DFT results

Formula  Symmetry  Theory  Remark  E$_{form}$ [eV/atom]
PrAuPb  P63mc  PBEsol  -  -0.61
SnHf$_{3}$Se$_{5}$Te$_{3}$  P3m1  rev-vdW-DF2  doubtful: it includes the strain energy of another functional's geometry  -0.94